Compound & Space group & Case & Functional & Remark & Result & experiment \\
\hline
indium(III) phosphate (InPO4) & I-4 & - & MACE-MPA-0 (machine-learned potential) & - & formation energy -2.15 eV per atom & - \\
Cd2Zn6S5Se3 & P3m1 & neutral Se on the S site (SeS) (site 2 of 5), 48-site supercell, all Δμ = 0 relative to the elemental phases & PBEsol+D3 & doubtful: it includes the strain energy of another functional's geometry & formation energy 0.40 eV & - \\
Ti2InN & R-3m & - & HSE06 hybrid DFT & - & computed band gap 0.00 eV & Ti2InN (Cr2AlC type, P63/mmc): band gap = 0 eV (a metal, no gap) \\
HfCoSi3 & Cmmm & - & BEEF-vdW & - & density of states within about 0.2 eV of the Fermi level 0.275 states/eV per atom & - \\
Cu2SnCl6 & R3 & O dopant on a Cl site (OCl) (site 2 of 2), 1 in every 24 substituted & r2SCAN+D3(BJ) & - & substitution energy 0.76 eV & - \\
Sr6Rh2Ag & P-31m & - & N12 & - & computed band gap 0.00 eV & - \\
La3CuSiSe7 & P63 & Br substituting for Se (site 2 of 3), 1 in 14 & r2SCAN meta-GGA & - & substitution energy 1.04 eV & - \\
(010)-oriented PtAg3 surface & C2/m & 8.5 Å thick & r2SCAN+SOC & - & work function 4.43 eV & - \\
BaCu2Si & P63/mmc & - & GGA-PBEsol & - & volume 20.6 Å³ per atom & - \\
wolframite-type indium orthoniobate & - & - & r2SCAN meta-GGA & - & shear modulus (Hill average) 68.42 GPa; Young's modulus (Hill average) 182.4 GPa; Poisson's ratio (Hill average) 0.333; longitudinal speed of sound in a polycrystal 6.640 km/s; transverse speed of sound in a polycrystal 3.322 km/s; elastic Debye temperature 482.9 K & - \\
chalcopyrite BeGeN2 & - & - & GGA-PBEsol & - & hole mass (harmonic mean over directions) 0.544 m_e; shear modulus (Hill average) 145.4 GPa; Young's modulus (Hill average) 351.8 GPa; elastic constant C11 319.2 GPa; elastic constant C12 140.6 GPa & - \\
NaGaGeO4 & I-4 & Cd dopant on a Ga site (CdGa), 1 in every 5 substituted & r2SCAN meta-GGA & - & substitution energy 4.73 eV & - \\